SrCo2N2 [I4/mcm], (100)-oriented surface, film 6.0 angstroms in thickness / r2SCAN meta-GGA / mean distance to the nearest neighbour: 1.902 Å / distance between the film's outermost nuclei: 4.750 Å / shortest distance between two atoms: 1.705 Å
SrZn5 [P6/mmm], Pd_{Zn} defect (6-fold site), 1 out of 30 / r²SCAN+SOC / density of states within about 0.4 eV of the Fermi level: 0.381 states/eV per atom